Calculated properties

According to r²SCAN, rhombohedral CaZnAsH(112̄0) (R3̄m, No. 166) (8.2 Å thick film) has a calculated Eg^dir of 1.619 eV.
According to HSE06@PBE, monoclinic SnGeSeTe (Pm, No. 6) has a calculated Eg^dir of 1.037 eV.
According to r2SCAN+rVV10, a freestanding sheet of rhombohedral CaMgP₂Se₆ (R3, No. 146) (4 monolayers) has a calculated Eg^dir of 2.454 eV.
According to r2SCAN+D3(BJ), orthorhombic Ag₂GeS₂Te(0 1 0) (Imm2, No. 44) (17.8 Å thick film) has a calculated Eg^dir of 0.513 eV.
At the WC level, tetragonal TlGaSe₂(1 0 0) (I4/mcm, No. 140) (15.9 Å thick film) shows a calculated Eg^dir of 0.612 eV.
At the HSE03 level, orthorhombic LiZnCl₃ (Cmc2₁, No. 36) shows a calculated Eg^dir of 5.643 eV.
According to HSE12+SOC, trigonal Hf₂VN₃(101̄0) (P3̄m1, No. 164) (10.8 Å thick film) (remark: doubtful) has a calculated Eg^dir of 0.533 eV.
According to GGA-PBEsol, orthorhombic GaAlS₃(0 1 0) (Pnma, No. 62) (5.3 Å thick film) has a calculated Eg^dir of 2.245 eV.
According to HSE12s, trigonal Pd₂TeSe₆(112̄0) (P3̄1m, No. 162) (6.7 Å thick film) has a calculated Eg^dir of 1.252 eV.
At the GGA-PBEsol level, the (100) surface of Cd5S2Te3 (Imm2) (6.6 Å film) shows a calculated Eg^dir of 1.608 eV.
At the r²SCAN level, monoclinic MgCd₅Te₆ (Cm, No. 8) shows a calculated Eg^dir of 1.449 eV.
According to r2SCAN+D4, trigonal Sr₂CdO₃(112̄0) (P3̄m1, No. 164) (10.6 Å thick film) has a calculated Eg^dir of 2.023 eV.